{"formula": "AgZnAuSiTe4", "sg": "I-4", "case": "temperature: 300, bands: hse06, carriers: electrons, doping: 19", "xc": "phonons at Γ and the response to a field (r²SCAN+rVV10)", "static permittivity, as AMSET was given it": 14.4, "polar phonon's effective energy [meV]": 12}
{"formula": "HgBe4Te5", "sg": "I-4m2", "case": "temperature: 300", "xc": "r²SCAN+rVV10", "lattice thermal conductivity in its best direction at 300 K by the Boltzmann equation in r2SCAN [W/(m K)]": 5.71, "mean lattice thermal conductivity with one isotope of each element at 300 K by the Boltzmann equation in r2SCAN [W/(m K)]": 4.56, "share of the heat-carrying phonons' scattering that is by four-phonon collisions at 300 K by the Boltzmann equation in r2SCAN [%]": 14.2, "free path beyond which half of the heat is carried at 300 K by the Boltzmann equation in r2SCAN [nm]": 23.3, "lattice thermal conductivity along a at 300 K by the Boltzmann equation in r2SCAN [W/(m K)]": 5.71, "lattice thermal conductivity along b at 300 K by the Boltzmann equation in r2SCAN [W/(m K)]": 5.71}